Computed values

When the removal of one surface atom as ZnCl2(g) on hydroxylated wurtzite ZnO(0001), with 5.6 bridging OH per nm², after replacing 3.7 OH per nm² by Cl (1.08 nm² cell) is calculated with rev-vdW-DF2//r2SCAN+rVV10 (remark: not checked against measurements; an upper bound; the polar slab has an unscreened field), the removal energy (at the easiest site found, with any ligands taken from the surface) is 3.56 eV.
When the removal of one surface atom as Ge(g) on clean p(2×2)-reconstructed Ge(100) surface with asymmetric (buckled) dimers after uptake of 12.5 N atoms/nm² (1.28 nm² surface cell) is calculated with r2SCAN+rVV10 (remark: not checked against measurements; a rebuilt layer, which a real surface needn't reach; an upper bound), the removal energy (at the easiest site found, with any ligands taken from the surface) is 4.26 eV.
We ran HSE06//r2SCAN+rVV10 on the removal of one surface atom as SiCl2(g) on Si(110) with one H on every top Si atom after H→Cl exchange of 9.6 per nm² (1.25 nm² surface cell) (remark: not checked against measurements; an upper bound) and found that its removal energy (at the easiest site found, with any ligands taken from the surface) is 2.72 eV.
When the removal of one surface atom as HfF4(g) on rearranged F-bearing amorphous HfO$_{2}$ surface at an adsorbed HF coverage of 5.0 nm⁻² (1.20 nm² surface cell) is calculated with rev-vdW-DF2//r2SCAN+rVV10 (remark: not checked against measurements; a rebuilt layer, which a real surface needn't reach; an upper bound; one patch of a glass that a learned potential made), the removal energy (at the easiest site found, with any ligands taken from the surface) is 4.18 eV.